DFT results

| Compound | System | Method | Remark | Result |
|---|---|---|---|---|
| *BH2N(C(CH3)(NCH3))(CH3) → *Me-amd + *BH2 over Ru(10-15) | Me-amd: N,N'-dimethylacetamidinate | r2SCAN+rVV10//rev-vdW-DF2 | the same calculation in rev-vdW-DF2 missed its lab check | energy barrier for the surface reaction from the adsorbed initial state 0.80 eV; transition-state level on the energy profile, with the gas-phase reactant as zero -3.31 eV |
| SiH(CH3)3* → SiH(CH3)2* + CH3* on Mo(110) | - | RPBE//rev-vdW-DF2 | it probably has a faster way to split; the reactant is unbound in this method, so this means little | energy barrier for the surface reaction from the adsorbed initial state 1.19 eV |